{"compound": "ditantalum nitride (Ta2N)", "space_group": "P-31m", "system": "vacancy-mediated migration of beryllium, on Ta's site, paired with a vacancy of Ta", "method": "optB86b-vdW on r²SCAN geometries", "remark": "the same calculation in r2SCAN missed its lab check", "activation energy of diffusion at a fixed vacancy concentration [eV]": 2.80}
{"compound": "tantalum diboride (TaB2)", "space_group": "P6/mmm", "system": "vacancy-mediated migration of tin, on Ta's site, paired with a vacancy of Ta", "method": "RPBE on r²SCAN geometries", "remark": "the same calculation in r2SCAN missed its lab check", "activation energy of diffusion at a fixed vacancy concentration [eV]": 4.58}
{"compound": "niobium carbide (NbC)", "space_group": "Fm-3m", "system": "vacancy-mediated migration of zinc, on Nb's site, paired with a vacancy of Nb", "method": "DFT-r2SCAN", "remark": "this method missed its lab check", "activation energy of diffusion at a fixed vacancy concentration [eV]": 4.31}
{"compound": "rhodium aluminide (RhAl)", "space_group": "Pm-3m", "system": "vacancy-mediated migration of iridium, on Rh's site, paired with a vacancy of Rh", "method": "RPBE on r²SCAN geometries", "remark": "the same calculation in r2SCAN missed its lab check", "activation energy of diffusion at a fixed vacancy concentration [eV]": 3.77}
{"compound": "purple plague (AuAl2)", "space_group": "Fm-3m", "system": "vacancy-mediated migration of bismuth, on Al's site, paired with a vacancy of Al", "method": "PBEsol on r²SCAN geometries", "remark": "the same calculation in r2SCAN missed its lab check; an upper bound", "activation energy of diffusion at a fixed vacancy concentration [eV]": 0.34}
{"compound": "molybdenum monocarbide (MoC)", "space_group": "P-6m2", "system": "vacancy-mediated migration of yttrium, on Mo's site, paired with a vacancy of Mo", "method": "RPBE on r²SCAN geometries", "remark": "the same calculation in r2SCAN missed its lab check", "activation energy of diffusion at a fixed vacancy concentration [eV]": 2.21}
{"compound": "OsAl", "space_group": "Pm-3m", "system": "vacancy-mediated migration of antimony, on Os's site, paired with a vacancy of Os", "method": "RPBE on r²SCAN geometries", "remark": "the same calculation in r2SCAN missed its lab check; an upper bound", "activation energy of diffusion at a fixed vacancy concentration [eV]": 2.68}
{"compound": "Ta2C", "space_group": "P-3m1", "system": "Sc migration by the vacancy mechanism, on Ta's site, paired with a vacancy of Ta", "method": "DFT-r2SCAN", "remark": "this method missed its lab check", "activation energy of diffusion at a fixed vacancy concentration [eV]": 3.22}
{"compound": "trimolybdenum silicide (Mo3Si)", "space_group": "Pm-3n", "system": "vacancy-mediated migration of gallium, on Mo's site, paired with a vacancy of Mo", "method": "optB86b-vdW on r²SCAN geometries", "remark": "the same calculation in r2SCAN missed its lab check; an upper bound", "activation energy of diffusion at a fixed vacancy concentration [eV]": 1.63}
{"compound": "RuTi", "space_group": "Pm-3m", "system": "Hf migration by the vacancy mechanism, on Ti's site, paired with a vacancy of Ti", "method": "PBEsol on r²SCAN geometries", "remark": "the same calculation in r2SCAN missed its lab check", "activation energy of diffusion at a fixed vacancy concentration [eV]": 2.66}
{"compound": "hafnium carbide (HfC)", "space_group": "Fm-3m", "system": "vacancy-mediated migration of silver, on Hf's site, paired with a vacancy of Hf", "method": "DFT-r2SCAN", "remark": "this method missed its lab check; an upper bound; a lower path may be missing", "activation energy of diffusion at a fixed vacancy concentration [eV]": 3.31}
{"compound": "IrO2", "space_group": "P42/mnm", "system": "Mo migration by the vacancy mechanism, on Ir's site, paired with a vacancy of Ir", "method": "DFT-r2SCAN", "remark": "this method missed its lab check; a lower path may be missing", "activation energy of diffusion at a fixed vacancy concentration [eV]": 4.05}
{"compound": "tantalum carbide (TaC)", "space_group": "Fm-3m", "system": "vacancy-mediated migration of cadmium, on C's site, paired with a vacancy of C", "method": "PBEsol on r²SCAN geometries", "remark": "the same calculation in r2SCAN missed its lab check", "activation energy of diffusion at a fixed vacancy concentration [eV]": 3.07}
{"compound": "ruthenium monosilicide (RuSi)", "space_group": "Pm-3m", "system": "vacancy-mediated migration of tungsten, on Ru's site, paired with a vacancy of Ru", "method": "DFT-r2SCAN", "remark": "this method missed its lab check; may not be converged with the cell's size", "activation energy of diffusion at a fixed vacancy concentration [eV]": 3.91}
{"compound": "palladium silicide (Pd2Si)", "space_group": "P-62m", "system": "vacancy-mediated migration of nickel, on Pd's site, paired with a vacancy of Pd", "method": "optB86b-vdW on r²SCAN geometries", "remark": "the same calculation in r2SCAN missed its lab check", "activation energy of diffusion at a fixed vacancy concentration [eV]": 1.15}
{"compound": "ZrB2", "space_group": "P6/mmm", "system": "Bi migration by the vacancy mechanism, on Zr's site, paired with a vacancy of Zr", "method": "PBEsol on r²SCAN geometries", "remark": "the same calculation in r2SCAN missed its lab check; may not be converged with the cell's size; an upper bound", "activation energy of diffusion at a fixed vacancy concentration [eV]": 4.98}